Crystal; System; Method; Remark; Relative change in theoretical tensile strength from the clean GB [%]
substitutional Mg at the Σ5(310)[001] symmetric tilt grain boundary in fcc Cu; magnesium at an areal density of one atom per 0.20 nm² of interface, tensile loading normal to the interface at 0 K, no transverse strain allowed, 40-site bicrystal with a minimum width of 3.6 Å and interfaces 12 Å apart; GGA-PBEsol; not checked against measurements; -12.6